Calculated properties

a 3-layer stack of α-In2Se3-type Ga2Se3 (fourfold side down) in AbBcA BaAcB AbBcA stacking (sites lettered from the bottom, anions in capitals) was studied in rev-vdW-DF2 with spin-orbit coupling (remark: not checked against measurements; rough, as the gap is nearly or fully closed), where its CBM weight on layer 2 from the bottom equals 0.00 % and its CBM weight on layer 3 from the bottom equals 96 %.